Q: What does r2SCAN give for lanthanum tetraphosphate (La2P4O13) (C222_1)?
A: The modulus of rigidity is 23 GPa and the Young's modulus is 63 GPa.